DFT results

When Pt<sub>4</sub>Sc<sub>5</sub>Ba<sub>2</sub>Sb<sub>5</sub>S<sub>2</sub> (space group I-4m2, #119) is calculated with r²SCAN, the specific surface energy of the easiest face in its most favourable termination is 0.27 J/m2 and the work function of the most stable termination of the lowest-energy surface is 1.45 eV.

When Y2IrGe2 (space group C2/m) (element: Ir) is calculated with r²SCAN, the specific surface energy of the easiest face in its most favourable termination is 1.01 J/m2, the work function of the most stable termination of the lowest-energy surface is 2.80 eV and the proportion of iridium on the lowest-energy crystal face as viewed from above is 16 %.

We ran r²SCAN on W<sub>6</sub>Y<sub>3</sub>Sr<sub>4</sub>Ba<sub>2</sub>N<sub>18</sub> (space group C2/m, #12) and found that its specific surface energy of the easiest face in its most favourable termination is 0.49 J/m2 and its work function of the most stable termination of the lowest-energy surface is 0.90 eV.

We ran r²SCAN on Ru<sub>7</sub>Mo (space group P-6m2, #187) and found that its specific surface energy of the easiest face in its most favourable termination is 2.62 J/m2 and its work function of the most stable termination of the lowest-energy surface is 4.66 eV.

When Ta<sub>7</sub>Ba<sub>4</sub>O<sub>15</sub> (space group P4/mmm, #123) is calculated with r²SCAN, the specific surface energy of the easiest face in its most favourable termination is 0.45 J/m2 and the work function of the most stable termination of the lowest-energy surface is 1.68 eV.

We ran r²SCAN on Al<sub>6</sub>W<sub>24</sub>BaB<sub>24</sub> (space group P-42m, #111) and found that its specific surface energy of the easiest face in its most favourable termination is 0.20 J/m2 and its work function of the most stable termination of the lowest-energy surface is 2.20 eV.

When Mn4Co5Ga (space group P4/mmm) is calculated with r²SCAN, the specific surface energy of the easiest face in its most favourable termination is 0.92 J/m2 and the work function of the most stable termination of the lowest-energy surface is 3.80 eV.

When Ti<sub>2</sub>MgON<sub>2</sub> (space group I4/mmm, #139) is calculated with r²SCAN, the specific surface energy of the easiest face in its most favourable termination is 1.11 J/m2 and the work function of the most stable termination of the lowest-energy surface is 1.54 eV.

We ran r²SCAN on ThSc<sub>8</sub>N<sub>9</sub> (space group I4/mmm, #139) and found that its specific surface energy of the easiest face in its most favourable termination is 0.72 J/m2 and its work function of the most stable termination of the lowest-energy surface is 1.33 eV.

When Sc<sub>9</sub>Cs<sub>2</sub>Te<sub>12</sub> (space group P-31m, #162) is calculated with r2SCAN+rVV10, the specific surface energy of the easiest face in its most favourable termination is 0.30 J/m2.

When Zr<sub>12</sub>BaC<sub>9</sub>O<sub>6</sub> (space group Cmcm, #63) is calculated with r²SCAN, the specific surface energy of the easiest face in its most favourable termination is 0.61 J/m2 and the work function of the most stable termination of the lowest-energy surface is 1.38 eV.

When PtMn<sub>3</sub>B<sub>4</sub> (space group Pmmm, #47) (element: Pt) is calculated with r²SCAN, the specific surface energy of the easiest face in its most favourable termination is 2.18 J/m2.